Task: estimate the r²SCAN result for Ta4ZnB [P4/mcc].
Answer: absorption of a small sphere in water (400 to 700 nm) 13 μm²/μm³ and absorption of a small sphere in water (700 to 1350 nm) 4.2 μm²/μm³

Q: What does r²SCAN give for Y3AsP2 [I4/mmm]?
A: The absorption of a small sphere in water (400 to 700 nm) is 12 μm²/μm³ and the absorption of a small sphere in water (700 to 1350 nm) is 3.9 μm²/μm³.

Q: What does r²SCAN give for NbGa2 [Pnma]?
A: The absorption of a small sphere in water (400 to 700 nm) is 11 μm²/μm³ and the absorption of a small sphere in water (700 to 1350 nm) is 4.3 μm²/μm³.

Task: estimate the r²SCAN result for Ba2AuZn6Ga [C2/m].
Answer: absorption of a small sphere in water (400 to 700 nm) 15 μm²/μm³ and absorption of a small sphere in water (700 to 1350 nm) 4.5 μm²/μm³

Task: estimate the r²SCAN result for Mg2Pd9Au [P4/mmm].
Answer: absorption of a small sphere in water (400 to 700 nm) 19 μm²/μm³ and absorption of a small sphere in water (700 to 1350 nm) 4.2 μm²/μm³

Task: estimate the r²SCAN result for BaSr2In9 [R-3m].
Answer: absorption of a small sphere in water (400 to 700 nm) 14 μm²/μm³ and absorption of a small sphere in water (700 to 1350 nm) 3.2 μm²/μm³

Task: estimate the r²SCAN result for LaYSi3 [Cmcm].
Answer: absorption of a small sphere in water (400 to 700 nm) 18 μm²/μm³ and absorption of a small sphere in water (700 to 1350 nm) 4.9 μm²/μm³

Q: What does r²SCAN give for AuZn2 [Cmcm]?
A: The absorption of a small sphere in water (400 to 700 nm) is 14 μm²/μm³ and the absorption of a small sphere in water (700 to 1350 nm) is 2.9 μm²/μm³.

Q: What does r²SCAN give for CoPdGa2 [P4/mmm]?
A: The absorption of a small sphere in water (400 to 700 nm) is 17 μm²/μm³ and the absorption of a small sphere in water (700 to 1350 nm) is 9.7 μm²/μm³.

Task: estimate the r²SCAN result for NbAu4 [I4/mmm].
Answer: absorption of a small sphere in water (400 to 700 nm) 18 μm²/μm³ and absorption of a small sphere in water (700 to 1350 nm) 3.6 μm²/μm³

Q: What does r²SCAN give for LaAuZn [P63/mmc]?
A: The absorption of a small sphere in water (400 to 700 nm) is 30 μm²/μm³ and the absorption of a small sphere in water (700 to 1350 nm) is 4.3 μm²/μm³.

Q: What does r²SCAN give for TiNiP2 [Pnma]?
A: The absorption of a small sphere in water (400 to 700 nm) is 13 μm²/μm³ and the absorption of a small sphere in water (700 to 1350 nm) is 5.1 μm²/μm³.

Task: estimate the r²SCAN result for L11 PtAg [R-3m].
Answer: absorption of a small sphere in water (400 to 700 nm) 21 μm²/μm³ and absorption of a small sphere in water (700 to 1350 nm) 3.8 μm²/μm³

Q: What does r2SCAN+rVV10 give for Ga2SnBi2 [I4/mmm]?
A: The absorption of a small sphere in water (400 to 700 nm) is 6.6 μm²/μm³ and the absorption of a small sphere in water (700 to 1350 nm) is 1.6 μm²/μm³.

Task: estimate the r2SCAN+rVV10 result for HfTaSe4 [P2/m].
Answer: absorption of a small sphere in water (400 to 700 nm) 20 μm²/μm³ and absorption of a small sphere in water (700 to 1350 nm) 6.7 μm²/μm³

Q: What does r²SCAN give for SrMgRh2Ga2 [P-3m1]?
A: The absorption of a small sphere in water (400 to 700 nm) is 25 μm²/μm³ and the absorption of a small sphere in water (700 to 1350 nm) is 4.9 μm²/μm³.